Compound, Theory, Remark, Result
MoB(001) [I4₁/amd]/AlInP₂(100) [P4̄m2] [zincblende (110)] interface, r2SCAN+rVV10, this method failed a lab check: work of separation, ideal work of separation 1.86 J m-2
SrF₂(110) [Fm3̄m]/AlInP₂(100) [P4̄m2] [zincblende (110)] interface, r2SCAN+rVV10, -, ideal work of separation 1.18 J m-2; shortest distance across the interface 1.80 angstrom; potential step due to the interface dipole -3.25 eV
"Cs(110) [Im3̄m]/Co₂MnSi(111) [Fm3̄m] interface, coincidence cell 2", r2SCAN+rVV10, -, ideal work of separation 1.10 J m-2; shortest distance across the interface 3.39 angstrom; work function difference (Cs minus Co₂MnSi) -3.04 eV
TiC(100) [Fm3̄m]/Ti(101̄0) [P6₃/mmc] interface, r2SCAN+rVV10, -, ideal work of separation 3.95 J m-2; shortest distance across the interface 2.09 angstrom; work function difference (TiC minus Ti) 0.564 eV
MnIr(112) [P4/mmm]/LiBr(110) [Fm3̄m] interface, r2SCAN+rVV10, this method failed a lab check: work of separation, ideal work of separation 0.962 J m-2
Ag₃AsS₄(110) [Pmn2₁]/HfO₂(101) [P4₂/nmc] interface, r2SCAN+rVV10, -, ideal work of separation 0.487 J m-2; shortest distance across the interface 2.33 angstrom; potential step due to the interface dipole -0.149 eV
Fm-3m TiN(100) on P21/c La2SiO5(010), r2SCAN+rVV10, this method failed a lab check: work of separation, ideal work of separation 1.03 J m-2
"PtAl(111) [P2₁3]/BAs(111)B [F4̄3m] interface, coincidence cell 3", r2SCAN+rVV10, this method failed a lab check: work of separation, ideal work of separation 2.78 J m-2
bilayer NaI(H2O)2, r2SCAN+rVV10, -, W_sep 0.349 J m-2; interfacial shear stiffness 16.9 GPa/nm; interlayer gap d_gap (nucleus to nucleus) 2.01 angstrom
"NbN(100) [Fm3̄m]/WB(112) [I4₁/amd] interface, coincidence cell 2", r2SCAN+rVV10, -, ideal work of separation 3.14 J m-2; shortest distance across the interface 2.23 angstrom; work function difference (NbN minus WB) -1.71 eV
Fm-3m Ir(100) on Pnma Sb2S3(100), r2SCAN+rVV10, this method failed a lab check: work of separation, ideal work of separation 2.20 J m-2
two-layer SrBi₂O₄ slab, r2SCAN+rVV10, -, W_sep 0.353 J m-2; interfacial shear stiffness 18.7 GPa/nm; interlayer gap d_gap (nucleus to nucleus) 2.88 angstrom
Ru₄Si₃(001) [Pnma]/MgI₂(0001) [P3̄m1] interface, r2SCAN+rVV10, this method failed a lab check: work of separation, ideal work of separation 0.479 J m-2
CuPd(110)/Y₂SiO₅(1̄11) interface, r2SCAN+rVV10, this method failed a lab check: a work of adhesion's change between two substrates, ideal work of separation 1.17 J m-2; work of adhesion (lesser of the work of separation and twice the metal surface energy) 1.17 J m-2; Young contact angle θY 113 deg
"F-43m LiZnN(110) on R-3m SrZrN2(10-14), fit 2", r2SCAN+rVV10, -, ideal work of separation 1.64 J m-2; shortest distance across the interface 2.02 angstrom; potential step due to the interface dipole 0.957 eV
"ZrSe₂(0001) [P3̄m1]/LaVO₄(010) [P2₁/c] interface, coincidence cell 2", r2SCAN+rVV10, -, ideal work of separation 0.277 J m-2; shortest distance across the interface 2.93 angstrom; potential step due to the interface dipole -0.106 eV
P-3m1 MgCl2(0001) on F-43m GaP(110), r2SCAN+rVV10, -, ideal work of separation 0.160 J m-2; shortest distance across the interface 3.43 angstrom; potential step due to the interface dipole -0.0723 eV
ScAl₃(100) [Pm3̄m]/SrNbO₃(010) [Pnma] interface, r2SCAN+rVV10, -, ideal work of separation 2.22 J m-2; shortest distance across the interface 2.01 angstrom; work function difference (ScAl₃ minus SrNbO₃) 1.77 eV
Fm-3m LiBr(100) on Fm-3m LiI(100), r2SCAN+rVV10, -, ideal work of separation 0.185 J m-2; shortest distance across the interface 2.80 angstrom; potential step due to the interface dipole -0.322 eV
K₂S(111) [Fm3̄m]/BeSe(110) [F4̄3m] interface, r2SCAN+rVV10, -, ideal work of separation 0.157 J m-2; shortest distance across the interface 3.27 angstrom; potential step due to the interface dipole -0.518 eV
NiAl(110) [Pm3̄m]/NaScO₂(101̄4) [R3̄m] interface, r2SCAN+rVV10, this method failed a lab check: work of separation, ideal work of separation 0.853 J m-2
Ta(110)/Ti-terminated Ti₃AlC₂(0001) interface, r2SCAN+rVV10, -, ideal work of separation 4.67 J m-2; work of adhesion (lesser of the work of separation and twice the metal surface energy) 4.67 J m-2; Young contact angle θY 50.6 deg; interfacial distance 2.54 angstrom
IrO₂(100) [P4₂/mnm]/HfO₂(100) [P4₂/nmc] interface, r2SCAN+rVV10, this method failed a lab check: work of separation, ideal work of separation 2.21 J m-2
HfN(100) [Fm3̄m]/V₃S(110) [I4̄2m] interface, r2SCAN+rVV10, -, ideal work of separation 3.83 J m-2; shortest distance across the interface 2.06 angstrom; work function difference (HfN minus V₃S) -1.39 eV